1. LaRuFeP2 (I-4m2), point defect Lu_La, 1 in 5: r²SCAN+SOC density of states within about 0.4 eV of the Fermi energy 0.510 states/eV per atom
2. SrPd2Bi2 (P-1), point defect Mg_Bi (5-fold site), 1 in 12: r2SCAN meta-GGA density of states within about 0.4 eV of the Fermi energy 0.454 states/eV per atom
3. Cs3OsO4 (I4/mmm): WC density of states within about 0.4 eV of the Fermi energy 0.458 states/eV per atom, spin polarisation of the electronic states near the Fermi level 61.81 %, maximum site-projected spin moment 0.564 μB
4. WPt2 (Immm), In substituting for W, 1 in 9: DFT-LDA density of states within about 0.4 eV of the Fermi energy 0.531 states/eV per atom
5. cubic perovskite SrFeO3, point defect Ni_Fe, 1 in 8: HSE06 hybrid DFT density of states within about 0.4 eV of the Fermi energy 0.068 states/eV per atom, spin polarisation of the electronic states near the Fermi level 95.01 %, net spin magnetization integrated over the cell 28 μB, maximum site-projected spin moment 3.555 μB
6. HfRh6Ge3P (P-6m2): rev-vdW-DF2 density of states within about 0.4 eV of the Fermi energy 0.474 states/eV per atom
7. HfNb2Si2C5 (Cm), point defect Ta_Nb (site 2 of 2), 1 in 6: DFT-LDA density of states within about 0.4 eV of the Fermi energy 0.341 states/eV per atom
8. ordered Hf0.125Zr0.875N (P-6m2): HISS density of states within about 0.4 eV of the Fermi energy 0.193 states/eV per atom
9. Sc3Pt2Al (C2/m): GGA-PBEsol density of states within about 0.4 eV of the Fermi energy 0.626 states/eV per atom
10. Heusler MnCo2Sn: r2SCAN meta-GGA density of states within about 0.4 eV of the Fermi energy 0.551 states/eV per atom, spin polarisation of the electronic states near the Fermi level -1.83 %, maximum site-projected spin moment 3.458 μB [measured: ordered moment 4 μB (L2_1, for Mn)]
11. ordered YCuGe0.5Sn0.5 (P3m1), neutral point defect V_Cu (7-fold site), 24-atom cell: BEEF-vdW density of states within about 0.4 eV of the Fermi energy 0.293 states/eV per atom
12. Ti5Sn3 (P63/mcm), point defect As_Sn, 1 in 12: r2SCAN meta-GGA density of states within about 0.4 eV of the Fermi energy 0.820 states/eV per atom
13. Fe4Co3Ni9 (P-4m2): r2SCAN meta-GGA density of states within about 0.4 eV of the Fermi energy 0.581 states/eV per atom, spin polarisation of the electronic states near the Fermi level -51.23 %, maximum site-projected spin moment 3.204 μB
14. ordered Ta0.5Nb1.5CN (P-6m2): DFT-LDA density of states within about 0.4 eV of the Fermi energy 0.389 states/eV per atom
15. Pt2Ni12Ge7 (P-6), point defect Ga_Ge (site 1 of 3), 1 in 14: DFT-LDA density of states within about 0.4 eV of the Fermi energy 0.530 states/eV per atom
16. MgTiPtPd (F-43m): GGA-PBEsol density of states within about 0.4 eV of the Fermi energy 0.785 states/eV per atom
17. Ra2LuMoO6 (I4/mmm), point defect P_O, 1 in 18: r2SCAN meta-GGA density of states within about 0.4 eV of the Fermi energy 0.339 states/eV per atom
18. WCo4NiSi9 (R3m), neutral point defect Ni_i, 45-atom cell: HISS density of states within about 0.4 eV of the Fermi energy 0.208 states/eV per atom
19. HfZrV4 (F-43m), Ta substituting for Hf, 1 in 4: r²SCAN+SOC density of states within about 0.4 eV of the Fermi energy 1.856 states/eV per atom
20. V2AlC MAX phase (P63/mmc), point defect Si_C, 1 in 8: HSE06 hybrid DFT density of states within about 0.4 eV of the Fermi energy 0.445 states/eV per atom
21. Zr2Ti5N7 (R-3m), point defect Pb_Ti (site 3 of 3), 20% Pb: r2SCAN meta-GGA density of states within about 0.4 eV of the Fermi energy 0.289 states/eV per atom
22. Pt4Cu2Al9 (P3m1), point defect Ga_Al (site 6 of 9), 1 in 27: r2SCAN meta-GGA density of states within about 0.4 eV of the Fermi energy 0.185 states/eV per atom
23. Hf2Ti2CN3 (P4/mmm): DFT-LDA density of states within about 0.4 eV of the Fermi energy 0.362 states/eV per atom
24. V3Mn4Si (R-3m), point defect As_Si, 1 in 4: r²SCAN+rVV10 (remark: doubtful) density of states within about 0.4 eV of the Fermi energy 0.394 states/eV per atom, spin polarisation of the electronic states near the Fermi level -70.09 %, net spin magnetization integrated over the cell 3.322 μB, maximum site-projected spin moment 1.257 μB
25. LaAg5 (F-43m): GGA-PBEsol density of states within about 0.4 eV of the Fermi energy 0.487 states/eV per atom
26. SrAg8Ga4 (P-1), point defect In_Ag (10-fold site), 1 in 16: r²SCAN+D4 density of states within about 0.4 eV of the Fermi energy 0.286 states/eV per atom
27. LaIr2Ge (I41/amd): GGA-PBEsol density of states within about 0.4 eV of the Fermi energy 0.427 states/eV per atom, G_VRH 59.72 GPa, Hill-averaged Young's modulus 159.8 GPa, stiffness matrix element C11 239.3 GPa, stiffness matrix element C12 102.6 GPa, stiffness matrix element C13 133.3 GPa
28. MgPd2Cu (I4/mmm): GGA-PBEsol density of states within about 0.4 eV of the Fermi energy 0.245 states/eV per atom
29. Ti2VSi2Ge (Cmmm), neutral vanadium antisite on the Ge site, 36-atom cell: GGA-PBEsol density of states within about 0.4 eV of the Fermi energy 0.757 states/eV per atom
30. MoPtPdNi (P4mm), neutral point defect Pt_Ni, 32-atom cell: HSE03 density of states within about 0.4 eV of the Fermi energy 0.607 states/eV per atom
31. SrPtAl6 (P4/mmm), point defect Ag_Pt, 1 in 4: DFT-LDA density of states within about 0.4 eV of the Fermi energy 0.292 states/eV per atom
32. La4Pt (I4/m), Ag substituting for Pt, 1 in 5: r²SCAN+SOC density of states within about 0.4 eV of the Fermi energy 1.240 states/eV per atom